[HSE06] Ca3N2 (P-3m1, no. 164): calculated band-gap energy = 2.82 eV [expt.: Ca3N2 (α, anti-bixbyite, Ia-3): band gap = 1.55 eV]